Calculated properties

Calculations on a surface Ir atom (bonded to O and 9 Ir, and to In of the adsorbate; 1.2 Å below the adsorbate-free surface's top heavy atom; one of 3 alike) beside intact adsorbed InMe3 on O-covered Ir(111) (0.25 ML, fcc sites, 2×2) (coverage 0.98 per nm²) with r²SCAN ΔSCF on r²SCAN+rVV10 geometries (remark: its lab check passed, but had no case like this; at best metastable, as a reacted form is lower) yield an Ir 4f7/2 BE (vs. EF, one-point calibration to experiment) of 60.69 eV, an Ir 4f7/2 binding energy shift relative to the substrate peak of -0.12 eV, an initial-state Ir 4f7/2 chemical shift referenced to the substrate signal of -0.14 eV and a core-hole screening contribution to the Ir 4f7/2 BE shift relative to the substrate signal of 0.02 eV.